DFT results

[PET-OMAD-S (machine-learned potential)] MoRu (space group P-6m2), (11-20) surface, 6.9 Å film: surface formation energy = 2.90 J m⁻²
[DFT-PBE] tetragonal HfTi₃O₈ (space group I4̄2m, #121) (remark: doubtful: it includes the strain energy of another functional's geometry): formation energy from the elements = -3.09 eV/atom